First-principles data

r2SCAN+rVV10 shifted to the HSE06 gap predicts that RaYCuSe3 (space group Cmcm) has a refractive index n (λ → ∞) of 2.52, a high-frequency dielectric constant of 6.37, a n(589 nm) of 2.71, an optical anisotropy Δn in the long-wavelength limit of 0.085, a refractive-index anisotropy at 589 nm of 0.100 and a direct optical absorption onset E_onset at 1 μm⁻¹ of 2.58 eV.
r2SCAN+rVV10 shifted to the HSE06 gap gives ordered NpBr1.5Cl1.5 (space group P-6) a refractive index n (λ → ∞) of 1.99, a high-frequency dielectric constant of 3.94, a n(589 nm) of 2.03, an optical anisotropy Δn in the long-wavelength limit of 0.044, a refractive-index anisotropy at 589 nm of 0.049 and a reciprocal dispersive power of 32.
r2SCAN shifted to the HSE06 gap gives NaPtAtO6 (space group P312) a refractive index n (λ → ∞) of 2.51, a high-frequency dielectric constant of 6.28, a n(589 nm) of 3.40, an optical anisotropy Δn in the long-wavelength limit of 0.630, a refractive-index anisotropy at 589 nm of 1.595 and a direct optical absorption onset E_onset at 1 μm⁻¹ of 2.22 eV.
r2SCAN+rVV10 shifted to the HSE06 gap predicts that Tl2Ca2USe6 (space group C2/m) has a refractive index n (λ → ∞) of 2.58, a high-frequency dielectric constant of 6.66, a n(589 nm) of 2.92, an optical anisotropy Δn in the long-wavelength limit of 0.148, a refractive-index anisotropy at 589 nm of 0.234 and a direct optical absorption onset E_onset at 1 μm⁻¹ of 2.36 eV.
r2SCAN shifted to the HSE06 gap predicts that Na2NdHoO4 (space group I-4m2) has a refractive index n (λ → ∞) of 1.85, a high-frequency dielectric constant of 3.40, a n(589 nm) of 1.88, an optical anisotropy Δn in the long-wavelength limit of 0.028, a refractive-index anisotropy at 589 nm of 0.030 and a reciprocal dispersive power of 38.
r2SCAN+U shifted to the HSE06 gap gives La3Co2O9 (space group Cc) a refractive index n (λ → ∞) of 2.71, a high-frequency dielectric constant of 7.37, a n(589 nm) of 3.28, an optical anisotropy Δn in the long-wavelength limit of 0.085, a refractive-index anisotropy at 589 nm of 0.479 and a direct optical absorption onset E_onset at 1 μm⁻¹ of 1.91 eV.
r2SCAN shifted to the HSE06 gap predicts that Na2LiAlP2 (space group Cmce) has a refractive index n (λ → ∞) of 2.54, a high-frequency dielectric constant of 6.45, a n(589 nm) of 2.76, an optical anisotropy Δn in the long-wavelength limit of 0.077, a refractive-index anisotropy at 589 nm of 0.108 and a direct optical absorption onset E_onset at 1 μm⁻¹ of 2.84 eV.
r2SCAN+rVV10 shifted to the HSE06 gap predicts that NaBeInBr4 (space group P21/m) has a refractive index n (λ → ∞) of 1.96, a high-frequency dielectric constant of 3.85, a n(589 nm) of 2.03, an optical anisotropy Δn in the long-wavelength limit of 0.062, a refractive-index anisotropy at 589 nm of 0.071 and a reciprocal dispersive power of 20.
r2SCAN shifted to the HSE06 gap gives NaLiU2S5 (space group I4/m) a refractive index n (λ → ∞) of 2.61, a high-frequency dielectric constant of 6.83, a n(589 nm) of 2.89, an optical anisotropy Δn in the long-wavelength limit of 0.437, a refractive-index anisotropy at 589 nm of 0.547 and a direct optical absorption onset E_onset at 1 μm⁻¹ of 1.95 eV.
r2SCAN+rVV10 shifted to the HSE06 gap gives C17H15BF2N2O2 (space group P-1) a refractive index n (λ → ∞) of 2.04, a high-frequency dielectric constant of 4.15, a n(589 nm) of 2.52, an optical anisotropy Δn in the long-wavelength limit of 1.114, a refractive-index anisotropy at 589 nm of 2.066 and a direct optical absorption onset E_onset at 1 μm⁻¹ of 2.53 eV.
r2SCAN+rVV10 shifted to the HSE06 gap gives Hf2TeS6 (space group C2/m) a refractive index n (λ → ∞) of 3.09, a high-frequency dielectric constant of 9.52, a n(589 nm) of 3.77, an optical anisotropy Δn in the long-wavelength limit of 0.657, a refractive-index anisotropy at 589 nm of 1.304 and a direct optical absorption onset E_onset at 1 μm⁻¹ of 2.23 eV.
r2SCAN+U shifted to the HSE06 gap predicts that CaV2O5 (space group Cmcm) has a refractive index n (λ → ∞) of 1.87, a high-frequency dielectric constant of 3.50, a n(589 nm) of 1.91, an optical anisotropy Δn in the long-wavelength limit of 0.189, a refractive-index anisotropy at 589 nm of 0.192 and a reciprocal dispersive power of 29.
r2SCAN+rVV10 shifted to the HSE06 gap predicts that GaSbCl6 (space group P21/c) has a refractive index n (λ → ∞) of 1.86, a high-frequency dielectric constant of 3.47, a n(589 nm) of 1.91, an optical anisotropy Δn in the long-wavelength limit of 0.106, a refractive-index anisotropy at 589 nm of 0.126 and a reciprocal dispersive power of 26.
r2SCAN+U shifted to the HSE06 gap predicts that Tl2UF6 (space group Immm) has a refractive index n (λ → ∞) of 1.70, a high-frequency dielectric constant of 2.88, a n(589 nm) of 1.72, an optical anisotropy Δn in the long-wavelength limit of 0.015, a refractive-index anisotropy at 589 nm of 0.015 and a reciprocal dispersive power of 43.
r2SCAN+rVV10 shifted to the HSE06 gap predicts that Cs4OBrF (space group P21/m) has a refractive index n (λ → ∞) of 1.73, a high-frequency dielectric constant of 2.99, a n(589 nm) of 1.78, an optical anisotropy Δn in the long-wavelength limit of 0.059, a refractive-index anisotropy at 589 nm of 0.075 and a reciprocal dispersive power of 17.
r2SCAN shifted to the HSE06 gap + SOC predicts that YMgNpO6 (space group P-31c) has a refractive index n (λ → ∞) of 2.10, a high-frequency dielectric constant of 4.40, a n(589 nm) of 2.19, an optical anisotropy Δn in the long-wavelength limit of 0.083, a refractive-index anisotropy at 589 nm of 0.098 and a direct optical absorption onset E_onset at 1 μm⁻¹ of 2.73 eV.